First-principles data

Q: What does DFT-LDA give for AlCu (space group R-3m) ((10-10) plane strained biaxially by +1%)?
A: The near-Fermi-level density of states (DOS, window half-width ≈ 0.2 eV) is 0.316 states/eV per atom.

Q: What does PBE+D3(BJ) give for ZrCl3 (space group P63/mcm) (uniaxial strain ε = +0.75% along [1-100])?
A: The elastic strain energy is 0.018 meV/atom and the tension-positive uniaxial stress is 0.144 GPa.

Q: What does PBE+D3(BJ) give for WVS2Se2 (space group P3m1)?
A: The heat of formation is -0.80 eV/atom.

Q: What does PET-OMAD-S (machine-learned potential) give for PtCuAl3 (space group P3m1) (+2% (0001) biaxial strain, out-of-plane dimension fixed)?
A: The elastic strain energy is 10.14 meV/atom and the avg. in-plane stress (+ = tension) is 5.142 GPa.

Q: What does GGA-PBEsol give for Nb3ZrO8 (space group Pmm2)?
A: The heat of formation is -2.67 eV/atom.

Q: What does GGA-PBEsol give for BaCaF4 (space group R-3m)?
A: The lattice parameter along the a axis is 4.129 Å, the unit-cell parameter c is 19.98 Å, the ρ is 4.279 g/cm³ and the average nearest-neighbour interatomic distance is 2.410 Å.

Task: estimate the RPBE result for BiGeSbTe4 (space group I-4m2).
Answer: heat of formation -0.03 eV/atom

Q: What does GGA-PBEsol give for CuGaSe2 (space group P4/mmm)?
A: The lattice parameter along the a axis is 3.714 Å, the unit-cell parameter c is 5.185 Å, the ρ is 6.762 g/cm³ and the average nearest-neighbour interatomic distance is 2.592 Å.
In experiments on CuGaSe2 (chalcopyrite, I-42d), the density is 5.56 g/cm³.